formula; space group; method; remark; magnetic moment [μB/atom]
Ca2CuSi; R3m; DFT-r2SCAN; the magnetic order is undecided; 0.06